First-principles data

## VLiO₂ (P6₃/mmc)
r2SCAN results
volume per atom: 8 Å3/atom

## BaCa2N2 (P-3m1)
r2SCAN results
net spin moment: 0.0 μB per atom